Formula	System	Functional	Remark	Result
a-Si3N4 with 4.3 NH2/nm² and 4.3 NH/nm²	reaction [C5HF6O2]* + HfCp(NMe2)3 → NMe2* + [C5HF6O2]Hf(C5H5)(NMe2)2 (HfCp(NMe2)3 = (cyclopentadienyl)tris(dimethylamido)hafnium) at a full inhibitor layer of hexafluoroacetylacetone (enol) (bound by Hhfac + NH2* → C5HO2F6* + NH3; 1.7 per nm²), less one molecule per cell,, 1.16 nm² surface unit cell	rev-vdW-DF2//r²SCAN+rVV10	not checked against measurements; a higher saddle may lie on the way; from a constrained structure, not a true saddle; its edge-sharing tetrahedra may be unusually reactive; one patch of a glass that a learned potential made; other bonds change too; the slab has a lower form	transition-state energy (relative to the separated reactants) 1.40 eV; activation barrier (from the adsorbed state) 2.36 eV
a-Al2O3 (7.2 OH/nm²)	reaction [C6H6N]* + GaMe3 → Me* + [C6H6N]GaMe2 (GaMe3 = trimethylgallium) at a full inhibitor layer of aniline (bound by aniline + OH* → C6H6N* + H2O; 4.5 per nm²), less one molecule per cell,, 1.11 nm² surface unit cell	HSE06-D3(BJ)//r²SCAN+rVV10	not checked against measurements; an unconfirmed saddle; one patch of a glass that a learned potential made; the slab has a lower form	transition-state energy (relative to the separated reactants) 0.39 eV; activation barrier (from the adsorbed state) 1.30 eV
hydrogenated amorphous silicon nitride (SiN:H) with 20% H (modelled as Si44N62H26)	reaction Si-H + H2S → Si-SH + H2 of one molecule with one Si-H bond, mean over 3 typical bonds	PBE0-D3(BJ) on r²SCAN+rVV10 geometries	barely checked against measurements; the glass is a bond-switching model; probably about 0.2 eV too low, to judge by coupled cluster on molecules	transition-state energy (relative to the free gas and the empty glass) 1.77 eV
SiOCH model surface of methylated a-SiO2 (2.8 Si-CH3/nm², 1.4 OH/nm²)	reaction O-[C4H12NSi]* + CoCp2 → O-Co(C5H5)* + [C4H12NSi]C5H5 (CoCp2 = bis(cyclopentadienyl)cobalt) at a full inhibitor layer of bis(dimethylamino)dimethylsilane (bound by SiMe2(NMe2)2 + H* → SiC4H12N* + C2H7N; 0.7 per nm²), 1.45 nm² surface unit cell	r²SCAN+rVV10	not checked against measurements; from a constrained structure, not a true saddle; one patch of a glass that a learned potential made; the slab may have a lower form	transition-state energy (relative to the separated reactants) 3.74 eV; activation barrier (from the adsorbed state) 4.35 eV
porous methylated silica glass (SiCOH) containing two CH3 groups per three Si (modeled by Si27C18O45H54)	reaction Si-O + H2 → Si-H + H-O of one molecule with one Si-O bond, averaged over 3 representative bonds	rev-vdW-DF2 on r²SCAN+rVV10 geometries	barely checked against measurements; the glass is a bond-switching model; probably about 0.2 eV too low, to judge by coupled cluster on molecules	transition-state energy (relative to the free gas and the empty glass) 2.63 eV; activation barrier (from the molecule's lowest state beside the bond) 2.72 eV
clean TiN(100)	reaction Mo(cht)(CO)3 → C10H7MoO3* + H* (by C-H scission, on the surface's metal atoms; Mo(cht)(CO)3 = tricarbonyl(cycloheptatriene)molybdenum), 1.16 nm² surface unit cell	RPBE//r²SCAN+rVV10	r2SCAN+rVV10 missed its lab check on barriers	transition-state energy (relative to the separated reactants) 1.69 eV
clean (110) facet of W	reaction [C2H3O2]* + Hf(OiPr)4 → OiPr* + [C2H3O2]Hf(OiPr)3* (Hf(OiPr)4 = tetraisopropoxohafnium) at a full inhibitor layer of acetic acid (bound by AcOH → C2H3O2* + ½ H2; 7.4 per nm²), less one molecule per cell,, 1.48 nm² surface unit cell	rev-vdW-DF2//r²SCAN+rVV10	not checked against measurements; from a constrained structure, not a true saddle	transition-state energy (relative to the separated reactants) 4.14 eV; activation barrier (from the adsorbed state) 4.78 eV
a-HfO2 (6.7 OH/nm²)	reaction [C2F3O2]* + HfCl4 → Cl* + [C2F3O2]HfCl3* at a full inhibitor layer of CF3COOH (bound by CF3COOH + OH* → C2O2F3* + H2O; 4.2 per nm²), less one molecule per cell,, 1.19 nm² surface unit cell	ωB97M-V//r²SCAN+rVV10	not checked against measurements; an unconfirmed saddle; one patch of a glass that a learned potential made	transition-state energy (relative to the separated reactants) -0.28 eV; activation barrier (from the adsorbed state) 0.60 eV
amorphous-phase Y2Si2O7	reaction Si-O + H2O → Si-OH + H-O of one molecule with one Si-O bond, reaction at Si in 4-fold O coordination, cleaving a representative 1.66 Å bond to O that is linked to 1 Si and 2 Y at 99° and 126° to the cleaved bond	r²SCAN+rVV10	barely checked against measurements; a learned potential made the glass; other bonds change too; probably about 0.2 eV too low, to judge by coupled cluster on molecules; the search is unsure in glasses with a metal; a higher saddle may lie on the way	transition-state energy (relative to the free gas and the empty glass) 1.18 eV
clean (111) facet of Cu	reaction Hf(OiPr)4 → C12H27HfO4* + H* (by C-H scission; Hf(OiPr)4 = tetraisopropoxohafnium) at a full inhibitor layer of aniline (bound by aniline → C6H6N* + ½ H2; 5.4 per nm²), 1.48 nm² surface unit cell	rev-vdW-DF2//r²SCAN+rVV10	not checked against measurements; a higher saddle may lie on the way; a surface atom is drawn up, over an unknown barrier; an unconfirmed saddle; the inhibitors move aside, over an unknown barrier	transition-state energy (relative to the separated reactants) 1.83 eV; activation barrier (from the adsorbed state) 2.56 eV; shift of the transition-state energy by the inhibitor (inhibited less uninhibited surface, each at its best site) 2.23 eV
bare Ru(0001)	reaction Hf(NMe2)4 → Hf(NMe2)3* + NMe2* (Hf(NMe2)4 = tetrakis(dimethylamido)hafnium) at a full inhibitor layer of benzenethiol (bound by PhSH → C6H5* + S* + ½ H2; 1.9 per nm²), 1.57 nm² cell	rev-vdW-DF2//r²SCAN+rVV10	not checked against measurements; an unconfirmed saddle; the inhibitors move aside, over an unknown barrier	transition-state energy (relative to the separated reactants) 1.65 eV; activation barrier (from the adsorbed state) 2.40 eV; shift of the transition-state energy by the inhibitor (inhibited less uninhibited surface, each at its best site) 4.21 eV
hydrogenated amorphous silicon carbon nitride (SiCN:H) with 39 at.% H (model composition Si36N22C28H54)	reaction Si-C + H2 → Si-H + H-C of one molecule with one Si-C bond, one typical bond, r(Si–C) = 1.92 Å, CN(attacked Si) = 2 N + 2 C, CN(leaving C) = 4 Si, θ at C = 98°, 106°, 108° relative to the bond	r²SCAN+rVV10	barely checked against measurements; the glass is a bond-switching model; other bonds change too; probably about 0.2 eV too low, to judge by coupled cluster on molecules	transition-state energy (relative to the free gas and the empty glass) 3.40 eV; activation barrier (from the molecule's lowest state beside the bond) 3.52 eV